Calculations on Si on Sb's site next to a vacancy of Sb in zinc-blende GaSb (space group F-43m) (charge +2, atom: Sb with 4 Ga at 2.60 to 2.69 Å, 4.4 Å from the defect) with r2SCAN ΔSCF (remark: such values missed their lab check, which had only other elements; one k-point can split like atoms by about 0.3 eV) yield a ΔBE(Sb 3d) vs. defect-free bulk of 0.48 eV, an initial-state contribution to the Sb 3d core-level shift relative to the perfect crystal of 0.48 eV and a screening contribution to the Sb 3d binding-energy shift with respect to the pristine crystal of 0.00 eV.